Computed values

r2SCAN+SOC gives BaAu2InSn (space group I-4m2) a calculated band gap of 0.00 eV.